Simulation summary

ordered TiSi0.5Ge1.5 (#5) (uniaxial strain ∥ [001]: +0.5%) was studied in DFT (r2SCAN), where its lattice constant a equals 4.978 Å, its lattice constant b equals 8.521 Å, its lattice constant c equals 5.031 Å, its density equals 6.138 g/cm³, its mean distance to the nearest neighbour equals 2.607 Å and its shortest distance from Ge to its first shell of neighbours equals 2.606 Å.
beta-trisilicon tetranitride (biaxially strained by -1.6% in the (0001) plane) was studied in DFT (r2SCAN), where its energy relative to the unstrained cell equals 9.961 meV/atom and its mean in-plane stress, positive in tension equals -9.733 GPa.